Computed values

* fluorinated m-HfO2(-111), F areal density 18.3 × 10¹⁴ cm⁻², reaction Hf* + F* + Hdmae(g) → Hf(dmae)* + HF(g) (dmae = 2-dimethylaminoethoxide) at a top Hf atom (originally bonded to 6 F; already out on the surface, 6.3 Å from its lattice site), for a reconstructed variant of the surface, lateral cell area 1.31 nm²: ωB97M-V//r²SCAN+rVV10 (remark: not checked against measurements; the surface has many rebuilt forms, and lower ones may exist; the surface is metastable, as it has a lower form) reaction energy of the ligand's uptake -0.88 eV
* a-SiO2 (4.1 OH/nm²), band of the symmetric Si-O stretch of O bonded to Mo and Si (mixed with the Si-O stretch of O bonded to Mo and Si; Mo-O stretch of O bonded to Mo and Si; one mode per cell) at the reacting site after the step O-H* + (O)2MoCl3* → (O)3MoCl2* + HCl (earlier: MoCl5 binds at O-H and loses Cl as HCl, then the grafted group loses Cl as HCl to another O-H), supercell cross-section 1.5 nm²: r²SCAN+rVV10 (remark: not checked against measurements; one small patch, and a learned potential made the glass; the product may have lower forms) infrared intensity (per cell, field normal to the surface) 280 km/mol